Simulation summary

Compound  Space group  Case  Theory  Remark  Result
(1 1 0) Co4AgAl5 surface  P4/mmm  8.0-Å-thick slab  r2SCAN  -  density of states within about 0.2 eV of the Fermi level 0.557 states/eV per atom
(0 0 1) Rh5NiIn6 surface  P2/m  20.5-Å-thick slab  vdW-DF3-opt1  -  density of states within about 0.2 eV of the Fermi level 0.457 states/eV per atom
Co3CuAl2  P3m1  -  r2SCAN  -  density of states within about 0.2 eV of the Fermi level 0.470 states/eV per atom; spin polarisation near the Fermi level -29.37 %; largest spin moment on one atom 1.755 μB
SrMg2Rh  R3m  -  r2SCAN-L  -  density of states within about 0.2 eV of the Fermi level 0.486 states/eV per atom; mean Fermi velocity 5.023 10⁵ m/s
(11-20) BaRh2Sb surface  R-3m  6.7-Å-thick slab  v2-sregTM  -  density of states within about 0.2 eV of the Fermi level 0.535 states/eV per atom
Au2Sn  I4/mmm  (110) surface, 13.1 Å film  PBEsol  doubtful  density of states within about 0.2 eV of the Fermi level 0.350 states/eV per atom
(1 1 0) LaTa2Ru3 surface  P4/mmm  8.9-Å-thick slab  HSEsol+SOC  -  density of states within about 0.2 eV of the Fermi level 0.707 states/eV per atom
(10-10) LuPtSn surface  P-62m  6.4-Å-thick slab  r2SCAN+SOC  -  density of states within about 0.2 eV of the Fermi level 0.575 states/eV per atom
HfTa5Mo4  P4/mmm  (101) surface, 9.5 Å film  r2SCAN  -  density of states within about 0.2 eV of the Fermi level 0.994 states/eV per atom
AgCu2Zn3  P4/mmm  (110) surface, 6.0 Å film  r2SCAN+SOC  doubtful  density of states within about 0.2 eV of the Fermi level 0.312 states/eV per atom
YNiSiN  -  (100) surface slab, around 7 Å in thickness, indices relative to the ordered structure's axes  r2SCAN  -  density of states within about 0.2 eV of the Fermi level 0.532 states/eV per atom
(0 1 0) CaNi2In2 surface  C2/m  8.0-Å-thick slab  r2SCAN  -  density of states within about 0.2 eV of the Fermi level 0.660 states/eV per atom
AuAg2In  I-4m2  (100) surface, 4.2 Å film  WC  doubtful  density of states within about 0.2 eV of the Fermi level 0.285 states/eV per atom
MoRuAl4  Cmmm  (010) surface, 8.5 Å film  r2SCAN  -  density of states within about 0.2 eV of the Fermi level 0.247 states/eV per atom
Pd3Cu  P6_3/mmc  -  OFR2  -  density of states within about 0.2 eV of the Fermi level 1.170 states/eV per atom
(0 0 1) Ba4In2O surface  I4_1/amd  22.8-Å-thick slab  HSE06  -  density of states within about 0.2 eV of the Fermi level 0.654 states/eV per atom
(0 0 1) Nb3Ru surface  Cmcm  4.5-Å-thick slab  HSE06  -  density of states within about 0.2 eV of the Fermi level 0.696 states/eV per atom
(10-11) Ru surface  -  4.1-Å-thick slab  r2SCAN+D3(BJ)-ATM  -  density of states within about 0.2 eV of the Fermi level 1.082 states/eV per atom
Fe3B2  P4/mbm  -  r2SCAN  -  density of states within about 0.2 eV of the Fermi level 0.395 states/eV per atom; spin polarisation near the Fermi level -30.09 %; largest spin moment on one atom 2.735 μB
L10 TaIr  -  -  optB86b-vdW  -  density of states within about 0.2 eV of the Fermi level 0.734 states/eV per atom; mean Fermi velocity 6.385 10⁵ m/s
(0001) Ag3Zn3Al surface  P6_3/m  8.9-Å-thick slab  PBEsol  doubtful  density of states within about 0.2 eV of the Fermi level 0.312 states/eV per atom
LaAuCu2  R3m  (11-20) surface, 6.4 Å film  r2SCAN  -  density of states within about 0.2 eV of the Fermi level 0.444 states/eV per atom
CaC12  P6/mmm  two-dimensional structure, 1 ML  HSE12s  -  density of states within about 0.2 eV of the Fermi level 0.161 states/eV per atom
Ta2WO6  P42/mnm  (001) surface, 16.9 Å film  r2SCAN  -  density of states within about 0.2 eV of the Fermi level 0.323 states/eV per atom